Computed values

Task: estimate the DFT-PBE result for PdCo3 [R-3m] (-2.25% biaxial strain in the (0001) plane).
Answer: near-Fermi-level density of states (DOS, window half-width ≈ 0.2 eV) 1.115 states/eV per atom, mean Fermi speed 3.034 10⁵ m/s, near-EF spin polarization -69.95 %, maximum site-projected spin moment 1.750 μ_B and avg. in-plane stress (+ = tension) -10.33 GPa

Q: What does DFT-r2SCAN give for As2RuFeO6 [R3m]?
A: The near-Fermi-level density of states (DOS, window half-width ≈ 0.2 eV) is 0.584 states/eV per atom, the near-EF spin polarization is 26.65 % and the maximum site-projected spin moment is 3.941 μ_B.